A neutral missing sulfur atom in anhydrite (calcium sulphate) (Cmcm, no. 63) (36-atom cell, chemical potentials of the pure elements) was studied in DFT (r2SCAN) (remark: doubtful: it includes the strain energy of another functional's geometry), where its defect formation energy equals 13.85 eV.

Within DFT (PBEsol), a neutral Cd vacancy in Cd4Te3Se (P-43m) (32-atom cell, from the pure elements) (remark: doubtful) is found to have a defect formation energy of 2.36 eV.

Neutral interstitial hydrogen in Zr3CN2 (P-3m1, no. 164) (24-atom cell, chemical potentials of the pure elements) was studied in DFT (PBEsol), where its defect formation energy equals 1.13 eV.

Within DFT (PBEsol), the neutral indium self-interstitial in ordered InAs0.5Sb0.5 (P3m1, no. 156) (36-atom cell, chemical potentials of the pure elements) (remark: doubtful) is found to have a defect formation energy of 1.07 eV.